PET-MAD-S 1.6 (machine-learned potential) run on Cs₄ZnCl₆ [No. 229] finished: formation enthalpy = -2.00 eV/atom
PBEsol run on Hf₂VTiSi₄ [No. 6] finished: formation enthalpy = -0.72 eV/atom
PBE+D4 run on Mg₅Hg₂SeTe₆ [No. 44] (remark: doubtful: it includes the strain energy of another functional's geometry) finished: formation enthalpy = -0.67 eV/atom
PBE run on NbMnB₂ [No. 38], FM finished: formation enthalpy = -0.55 eV/atom
LDA run on In₄Al₂N₃Sb₃ [No. 8] finished: formation enthalpy = -0.19 eV/atom
PET-MAD-S 1.6 (machine-learned potential) run on barium hexafluorosilicate [No. 10] finished: formation enthalpy = -2.93 eV/atom; vs observed: BaSiF6 (R-3m): formation enthalpy = -2894 kJ/mol (298 K)
LDA run on NiCu₇ [No. 65] finished: formation enthalpy = 0.01 eV/atom
PBEsol run on ScTaMnCo [No. 99] (remark: doubtful: it includes the strain energy of another functional's geometry) finished: formation enthalpy = -0.22 eV/atom
LDA run on PdAl2Sn2 [P-3m1] finished: formation enthalpy = -0.19 eV/atom
MACE-MPA-0+D3(BJ) (machine-learned potential) run on AuAgO₈I₂ [No. 160] finished: formation enthalpy = -0.13 eV/atom
r2SCAN run on Ga₂NI [No. 156] (remark: doubtful: it includes the strain energy of another functional's geometry) finished: formation enthalpy = 0.07 eV/atom
rev-vdW-DF2 run on AlB3N2P2 [P3m1] finished: formation enthalpy = -0.24 eV/atom